crystal & symmetry & method & lowest optical phonon at the zone centre (negative if imaginary) [cm⁻¹] \\
\hline
Te$_2$As$_2$S & R$\bar{3}$m & LDA & 54.52 \\